SrNiBr6 (R-3m, no. 166) was studied in DFT-PBEsol, where its computed VBM–CBM gap equals 0.0 eV. MgAg2Sn (P4/mmm, no. 123) was studied in DFT-r2SCAN, where its electrical resistivity at 300 K equals 7 μΩ·cm.